According to HSE06 with spin-orbit coupling where it matters, over all directions, defect chalcopyrite ZnGa2S4 in I-4 has an electron effective mass of 0.25 m_e.
At the G0W0@r2SCAN level, zinc-blende beryllium telluride shows a complexity factor of the holes by G0W0 of 2.2, a hole mass by G0W0, in the lightest direction of 0.36 mₑ, a hole mass by G0W0, in the heaviest direction of 0.36 mₑ, an assured complexity factor of the holes by G0W0 of 2.2 and an assured density-of-states mass of the holes by G0W0 of 0.60 mₑ.
At the r2SCAN level, the orthorhombic CoW2B2(112) surface in No. 71 (NSP calculation) shows a work function of 5.0 eV.
According to r2SCAN, the monoclinic RuSrSi2(101) surface in No. 11 has a surface energy of 1.2 J/m2.
According to DD-RSH-CAM with spin-orbit coupling, Ag2CdSiTe4 in I-42m has a theoretical excess of the least direct gap over the band gap by DD-RSH-CAM of 0.00 eV.
At the r2SCAN level, cubic MnNb in No. 221 shows a formation energy of 0.0 eV/atom.
At the r2SCAN+rVV10 level, Ta8Ru in I4/mmm shows a volume of 17 Å³/atom.
According to r2SCAN, the tetragonal Zn2Cu5Ge(116) surface in No. 139 has a work function of 4.6 eV.
At the HSE06 level, orthorhombic strontium dialuminate in No. 62 (temperature: 300) shows a share of the heat-carrying phonons' scattering that is by four-phonon collisions at 300 K by the Boltzmann equation in HSE06 of 7.7 % and a free path beyond which half of the heat is carried at 300 K by the Boltzmann equation in HSE06 of 8.0 nm.
At the r2SCAN level, orthorhombic RhNi2Mo in No. 25 shows a volume of 12 Å³/atom.
At the a photodiode's simulation (drift-diffusion, with HSE06's gap and AMSET on r2SCAN's bands) level, MgCd2Se3 in Imm2 shows a photodiode bandwidth of 25.67 GHz, a bandwidth-efficiency product of 24.33 GHz, a saturation current density of 4771.8 A/cm² and a quantum efficiency at 470 nm of 95 %.
At the r2SCAN level, the tetragonal In6AgBa(111) surface in No. 123 shows a work function of 3.8 eV.
At the r2SCAN+rVV10, without spin-orbit coupling, over all directions level, hexagonal Ga4Se3S in No. 186 shows an electron effective mass of 0.42 m_e.
According to PBEsol, orthorhombic Ag3TeSe4 in No. 65 has a formation energy of 0.0 eV/atom.
At the r2SCAN level, the monoclinic TiZr2N2(201) surface in No. 12 shows a work function of 2.8 eV.
At the phonons alone in r2SCAN, at 300 K level, Er4GaS2 in Cmcm shows a mean free path of electrons at 300 K in r2SCAN of 2.9 nm.